{"compound": "film of ZrB2(11-20) on Gd2Sn2O7(110)", "method": "r²SCAN+rVV10", "shortest interatomic distance across the interface [Å]": 2.05, "dipole potential step across the interface [eV]": 0.215}
{"compound": "Fm-3m Pd(110) on Cmcm Sr2Ta2O7(010)", "method": "r²SCAN+rVV10", "shortest interatomic distance across the interface [Å]": 2.20, "dipole potential step across the interface [eV]": 0.819}
{"compound": "film of Cu(100) on MgSiAs2(001)", "method": "r²SCAN+rVV10", "shortest interatomic distance across the interface [Å]": 2.36, "dipole potential step across the interface [eV]": -0.633}
{"compound": "film of NiB(111) on AlGaN2(010) [wurtzite (10-10)], coincidence cell 3", "method": "r²SCAN+rVV10", "shortest interatomic distance across the interface [Å]": 1.39, "dipole potential step across the interface [eV]": 0.909}
{"compound": "film of Cu(100) on FeSi2(010)", "method": "r²SCAN+rVV10", "shortest interatomic distance across the interface [Å]": 2.19, "dipole potential step across the interface [eV]": -0.166}
{"compound": "Im-3m W(110) on Cmc21 SrBi2Ta2O9(100)", "method": "r²SCAN+rVV10", "shortest interatomic distance across the interface [Å]": 2.00, "dipole potential step across the interface [eV]": -0.815}
{"compound": "film of Pt(110) on cubic HfO2(110), coincidence cell 4", "method": "r²SCAN+rVV10", "shortest interatomic distance across the interface [Å]": 2.12, "dipole potential step across the interface [eV]": 1.75}
{"compound": "P63/mcm Ta5N6(0001) on Pn-3m SiC2N4(111)", "method": "r²SCAN+rVV10", "shortest interatomic distance across the interface [Å]": 2.03}